Calculated properties

α-cristobalite SiO2(101) with 4.9 single silanols per nm², C atom (in C5H15N2O3Sn; bonded to 3 H and O) of the adsorbed product of the step O-SnMe(NMe2)2* + O3 → O-Sn(NMe2)2(OOOMe)* (earlier: SnMe(NMe2)3 binds at O-H and loses NMe2 as HNMe2), coverage 0.61 per nm² by HSE06 ΔSCF on r²SCAN+rVV10 geometries (remark: not checked against measurements; the product may have lower forms) => core-level C 1s binding-energy shift (relative to C bonded to 3 H and Sn in gaseous SnMe(NMe2)3) 2.03 eV
Nb2N (niobium nitride) (P-31m, no. 162), vacancy-mediated migration of Pd, substitutional on the Nb site, paired with V_Nb by r2SCAN => palladium Bader net charge in the minimum-energy state -0.33 e, magnetic moment of Pd in the lowest-energy state 0 μB, relaxation volume Ω_rel of the lowest-energy state -4.8 Å^3, shortest Pd-N distance in the lowest-energy state 2.14 Å
first transition state in the aqueous cleavage of the Si-N bond of Si(CH3)(NH2)2-NHSiH3 (a cluster model of SiCN) by HF with H3PO4, 3 further explicit waters, etchant at 1 mol/L, its parts already together, associative path; at this point: Si-F forms by B3LYP-D4/C-PCM => Si(central)–N(leaving) bond length 1.689 Å, unsigned wavenumber of the imaginary mode 98 cm⁻¹, length of the partially formed Si-F bond 2.390 Å, angle θ between the incipient bond and the bond to the leaving group (LG) 77 degrees
bare MgO(100), etch step SOCl2(g) → Cl (on 1 Mg) + SOCl (on 2 Mg and 1 O), with the surface's Mg-O parted (SOCl2 breaking its S-Cl bond), 1.41 nm² cell by transition-state theory on HSE06-D3(BJ)//r²SCAN+rVV10 (remark: not checked against measurements; a lower path may exist) => log10(r/s⁻¹) for barrier crossing per vacant site from the gas at 1 Torr and 250 °C 1.2, log10(r/s⁻¹) for barrier crossing per vacant site from the gas at 1 Torr and 600 °C 1.1, log10 of the rate constant in s⁻¹ for reaction from the adsorbed state at 25 °C -0.4, log10 of the rate constant in s⁻¹ for reaction from the adsorbed state at 250 °C 5.0, log10 of the rate constant in s⁻¹ for reaction from the adsorbed state at 600 °C 7.9